With r2SCAN+rVV10, we obtain for Ba3AgNbS6 (space group R-3c) a shear modulus G of 20.5 GPa, an E of 54.5 GPa, a Poisson ratio (ν) of 0.33, a calculated density of 4.75 g/cm3, a K of 53.7 GPa and an elastic anisotropy index Aᵁ of 1.3.
Calculations on La2MgBi4 (space group No. 115) with r2SCAN+rVV10 yield a shear modulus G of 24.6 GPa, an E of 63.0 GPa, a Poisson ratio (ν) of 0.28, a calculated density of 8.29 g/cm3, a K of 43.7 GPa and an elastic anisotropy index Aᵁ of 1.6.
Calculations on Y2Ir3ZnGa4 (space group P-4m2) with DFT-r2SCAN yield a shear modulus G of 30.0 GPa, an E of 83.7 GPa, a Poisson ratio (ν) of 0.40, a calculated density of 10.2 g/cm3, a K of 134 GPa and an elastic anisotropy index Aᵁ of 1.3.
With DFT-r2SCAN, we obtain for Ca2ZrTiN4 (space group No. 10) a shear modulus G of 137 GPa, an E of 329 GPa, a Poisson ratio (ν) of 0.20, a calculated density of 4.60 g/cm3, a K of 182 GPa and an elastic anisotropy index Aᵁ of 0.04.
With DFT-r2SCAN, we obtain for Ba3Ga2Si2 (space group No. 71) a shear modulus G of 24.6 GPa, an E of 60.7 GPa, a Poisson ratio (ν) of 0.23, a calculated density of 4.71 g/cm3, a K of 37.7 GPa and an elastic anisotropy index Aᵁ of 0.61.
Calculations on Ti3Ni3N (space group Fd-3m) with DFT-r2SCAN yield a shear modulus G of 111 GPa, an E of 283 GPa, a Poisson ratio (ν) of 0.28, a calculated density of 6.74 g/cm3, a K of 216 GPa and an elastic anisotropy index Aᵁ of 0.10.
With DFT-r2SCAN, we obtain for HfPdAu2 (space group No. 59) a shear modulus G of 53.8 GPa, an E of 146 GPa, a Poisson ratio (ν) of 0.36, a calculated density of 16.4 g/cm3, a K of 174 GPa and an elastic anisotropy index Aᵁ of 0.50.
Calculations on Sc2Mo4Si5 (space group No. 72) with DFT-r2SCAN yield a shear modulus G of 117 GPa, an E of 290 GPa, a Poisson ratio (ν) of 0.25, a calculated density of 6.11 g/cm3, a K of 190 GPa and an elastic anisotropy index Aᵁ of 0.16.
Calculations on BaP3 (space group No. 14) with r2SCAN+rVV10 yield a shear modulus G of 26.6 GPa, an E of 66.8 GPa, a Poisson ratio (ν) of 0.25, a calculated density of 3.83 g/cm3, a K of 44.6 GPa and an elastic anisotropy index Aᵁ of 0.58.
Calculations on Nb2RuIr3 (space group No. 65) with DFT-r2SCAN yield a shear modulus G of 150 GPa, an E of 386 GPa, a Poisson ratio (ν) of 0.29, a calculated density of 15.8 g/cm3, a K of 302 GPa and an elastic anisotropy index Aᵁ of 0.51.
Calculations on Nb2Pd9Te (space group No. 123) with DFT-r2SCAN yield a shear modulus G of 54.4 GPa, an E of 147 GPa, a Poisson ratio (ν) of 0.35, a calculated density of 11 g/cm3, a K of 163 GPa and an elastic anisotropy index Aᵁ of 0.50.
Calculations on RhIrZn6 (space group No. 25) with DFT-r2SCAN yield a shear modulus G of 45.4 GPa, an E of 124 GPa, a Poisson ratio (ν) of 0.36, a calculated density of 10.5 g/cm3, a K of 149 GPa and an elastic anisotropy index Aᵁ of 1.3.
Calculations on Mg2WB6 (space group No. 191) with DFT-r2SCAN yield a shear modulus G of 197 GPa, an E of 453 GPa, a Poisson ratio (ν) of 0.15, a calculated density of 6.13 g/cm3, a K of 213 GPa and an elastic anisotropy index Aᵁ of 0.15.
Calculations on Y5Mn2C7 (space group Cmmm) with DFT-r2SCAN yield a shear modulus G of 67.2 GPa, an E of 167 GPa, a Poisson ratio (ν) of 0.24, a calculated density of 5.34 g/cm3, a K of 107 GPa and an elastic anisotropy index Aᵁ of 1.7.
Calculations on HgSbAs (space group No. 156) with r2SCAN+rVV10 yield a shear modulus G of 15.6 GPa, an E of 40.7 GPa, a Poisson ratio (ν) of 0.30, a calculated density of 8.56 g/cm3, a K of 33.0 GPa and an elastic anisotropy index Aᵁ of 4.1.
With DFT-r2SCAN, we obtain for FeAl2Se3S (space group P1) a shear modulus G of 24.1 GPa, an E of 60.9 GPa, a Poisson ratio (ν) of 0.27, a calculated density of 3.80 g/cm3, a K of 43.0 GPa and an elastic anisotropy index Aᵁ of 1.1.